[DFT-r2SCAN] P-doped Σ3 (112)[11̄0] symmetric tilt grain boundary in bcc Mo, A = 0.73 nm² per solute (remark: not checked against measurements): ΔE_seg,FS from substitutional bulk Mo, minimum-energy site on either fracture surface, negative if bound = -2.65 eV